{"formula": "Cu3Sn", "sg": "P63/mmc", "xc": "r2SCAN meta-GGA", "average interband ε₂ between 800 and 2500 nm": 20}
{"formula": "CsAg3Cd4F12", "sg": "Im-3", "xc": "r2SCAN meta-GGA", "shortest Cd–F distance [Å]": 2.23, "shortest Ag–F distance [Å]": 2.39, "shortest Cs–F distance [Å]": 3.07}